Computed values

| crystal | symmetry | case | theory | result |
|---|---|---|---|---|
| hexagonal ZrV₂B₆ | P6/mmm | - | LDA | D(E) averaged from about 0.2 eV below to about 0.2 eV above EF 0.405 states/eV per atom |
| tetragonal KAu₂P₂ | I4/mmm | lattice fixed to that of KRh₂P₂ | HISS | D(E) averaged from about 0.2 eV below to about 0.2 eV above EF 0.444 states/eV per atom |
| rhombohedral Sc₂Ni₃Pt | R3̄m | - | LAK | D(E) averaged from about 0.2 eV below to about 0.2 eV above EF 0.707 states/eV per atom |
| orthorhombic MoNi₂ | Cmcm | lattice fixed to that of MoRh₂ | HSE06 | D(E) averaged from about 0.2 eV below to about 0.2 eV above EF 0.650 states/eV per atom |
| tetragonal BaAu₂Ga₂ | I4/mmm | ε = +2.25% along [001], all other strain components zero | HSE12 | D(E) averaged from about 0.2 eV below to about 0.2 eV above EF 0.420 states/eV per atom; ΔE vs. the undeformed cell 2.283 meV/atom; tension-positive uniaxial stress 1.363 GPa |
| VGe2W3 | P4/mmm | - | rev-vdW-DF2 | D(E) averaged from about 0.2 eV below to about 0.2 eV above EF 0.614 states/eV per atom |
| MoTe2 | Pnnm | - | r²SCAN+SOC | D(E) averaged from about 0.2 eV below to about 0.2 eV above EF 0.287 states/eV per atom |
| rhombohedral Hf₂BSe | R3m | - | PBEsol | D(E) averaged from about 0.2 eV below to about 0.2 eV above EF 0.416 states/eV per atom; Fermi-surface average of vF 4.315 10⁵ m/s; isotropic shear modulus μ (Hill approximation) 104.2 GPa; isotropic Young's modulus in the Voigt–Reuss–Hill (VRH) scheme 252.8 GPa; single-crystal elastic constant C11 268.0 GPa; single-crystal elastic constant C12 78.47 GPa |
| trigonal YMgRh₂Ge₂ | P3̄m1 | - | LDA | D(E) averaged from about 0.2 eV below to about 0.2 eV above EF 0.429 states/eV per atom |
| tetragonal PtPdCuSn | I4̄m2 | - | vdW-DF2 | D(E) averaged from about 0.2 eV below to about 0.2 eV above EF 0.457 states/eV per atom; Fermi-surface average of vF 6.084 10⁵ m/s; Drude ħω_p (rms average over x, y and z) 5.683 eV; free-carrier plasma energy in the ab plane 4.758 eV; intraband plasma energy for polarisation parallel to the c axis 7.184 eV; orientation-averaged ρλ product 12.10 10⁻¹⁶ Ω m² |
| tetragonal ScTa₂Ru₃ | P4/mmm | - | PBEsol+SOC | D(E) averaged from about 0.2 eV below to about 0.2 eV above EF 0.724 states/eV per atom |
| rhombohedral MgTa₂C | R3̄m | - | PBEsol+SOC | D(E) averaged from about 0.2 eV below to about 0.2 eV above EF 0.415 states/eV per atom; Fermi-surface average of vF 2.582 10⁵ m/s |
| tetragonal TaNi₆Sn | P4/mmm | +2% biaxial strain in (110), no Poisson relaxation | EV93 | D(E) averaged from about 0.2 eV below to about 0.2 eV above EF 0.607 states/eV per atom |
| tetragonal TaAlC₂ | P4/mmm | lattice fixed to that of HfAlC₂ | HSE06 | D(E) averaged from about 0.2 eV below to about 0.2 eV above EF 0.156 states/eV per atom; Fermi-surface average of vF 5.745 10⁵ m/s |
| hexagonal SrPdAs | P6₃/mmc | - | rSCAN | D(E) averaged from about 0.2 eV below to about 0.2 eV above EF 0.654 states/eV per atom |
| rhombohedral YNiGa₂ | R3̄m | - | HSE06 | D(E) averaged from about 0.2 eV below to about 0.2 eV above EF 0.389 states/eV per atom; Fermi-surface average of vF 5.881 10⁵ m/s |